Computed values

Crystal; Symmetry; System; Theory; Remark; Result; lab value
tetragonal ZnSnO2; P4mm; -; r2SCAN+rVV10; -; directionally averaged hole effective mass (harmonic mean) 1.146 m_e; -
VSn2S4Se2; P3m1; -; optB86b-vdW; -; "DOS near EF (about ±0.2 eV) 0.306 states/eV per atom; spin polarization around the Fermi energy 80.07 %; maximum spin magnetic moment on a single atom 1.186 Bohr magnetons"; -
rhombohedral ordered Zr0.5Ti0.5N; R-3m; +1% biaxial strain in the (0001) plane; LDA; -; "DOS near EF (about ±0.2 eV) 0.386 states/eV per atom; strain energy 2.887 meV per atom; direction-averaged in-plane stress σip (positive for tension) 4.676 GPa"; -
hexagonal NbN; P63/mmc; on the lattice of MoN; r2SCAN+rVV10; -; "DOS near EF (about ±0.2 eV) 0.259 states/eV per atom; avg. Fermi velocity vF 5.009 10⁵ m/s"; -
GeSi2N4; Pm; -0.75% biaxial strain in the (100) plane; GFN1-xTB (tight binding); doubtful; effective mass of electrons 1.26 m_e; -
tetragonal HfZrSi2O8; I-4; +2% uniaxial strain along [001]; PBEsol; -; calculated VBM–CBM gap 4.34 eV; -
Ru; Fm-3m; -; PBEsol; -; "unit cell dimension a 3.767 angstrom; ρ_calc 12.56 g cm⁻³; ⟨dNN⟩ 2.664 angstrom"; Ru (hcp, P63/mmc): density 12.2 g/cm³ (293 K)
rhombohedral LaScAl2O6; R32; -; PBE; without LO-TO splitting; highest-frequency Γ mode without LO–TO splitting 734 1/cm; -